[r²SCAN+rVV10] Y2Si2O7 in the amorphous state, one N2 molecule, at one cell's bottleneck, in a ring of 2 Y, 3 Si and 5 O atoms, centred 1.74 Å from the nearest atom of the undisturbed glass, closest contact N to O 2.35 Å, at the transition state (remark: a learned potential made the glass; bonds of the glass change; a lower path may be missing): highest harmonic vibrational wavenumber of the guest in the rigid glass = 2410 1/cm, 2nd largest harmonic wavenumber of the guest species with the host immobilized = 360 1/cm, rigid-host harmonic frequency ω of guest mode 3 (in descending order of frequency) = 340 1/cm, 4th highest guest harmonic frequency in the frozen-host approximation = 270 1/cm, 5th highest guest harmonic frequency in the frozen-host approximation = 170 1/cm
[r²SCAN+rVV10] a-SiO2 with OH:Si = 1:6 (Si36O75H6 cell), one Cl2 molecule, at one cell's bottleneck, in a ring of 8 Si and 8 O atoms, centred 0.69 Å from the nearest atom of the undisturbed glass, closest contact Cl to H 2.17 Å, at the transition state (remark: the glass is a bond-switching model; a lower path may be missing): highest harmonic vibrational wavenumber of the guest in the rigid glass = 530 1/cm, 2nd largest harmonic wavenumber of the guest species with the host immobilized = 230 1/cm, rigid-host harmonic frequency ω of guest mode 3 (in descending order of frequency) = 210 1/cm, 4th highest guest harmonic frequency in the frozen-host approximation = 180 1/cm, 5th highest guest harmonic frequency in the frozen-host approximation = 150 1/cm
[r²SCAN+rVV10] borosilicate glass (Si30B8O72 model, Si:B = 15:4), one HF molecule, at one cell's bottleneck, in a ring of 6 Si, 1 B and 7 O atoms, centred 2.13 Å from the nearest atom of the undisturbed glass, closest contact H to O 1.59 Å, at the transition state (remark: the glass is a bond-switching model; one of the path's saddles is unconfirmed, so the barrier may be too low): highest harmonic vibrational wavenumber of the guest in the rigid glass = 3520 1/cm, 2nd largest harmonic wavenumber of the guest species with the host immobilized = 790 1/cm, rigid-host harmonic frequency ω of guest mode 3 (in descending order of frequency) = 660 1/cm, 4th highest guest harmonic frequency in the frozen-host approximation = 270 1/cm, 5th highest guest harmonic frequency in the frozen-host approximation = 180 1/cm
[r²SCAN+rVV10] Ta3N5 in the amorphous state, one Ar atom, at rest in the lowest-energy site of one cell, centered 0.55 Å from the nearest atom of the pristine glass, shortest contact Ar–N 2.60 Å (remark: a learned potential made the glass; bonds of the glass change; counted from a lower form of the glass): highest harmonic vibrational wavenumber of the guest in the rigid glass = 270 1/cm, 2nd largest harmonic wavenumber of the guest species with the host immobilized = 190 1/cm, rigid-host harmonic frequency ω of guest mode 3 (in descending order of frequency) = 120 1/cm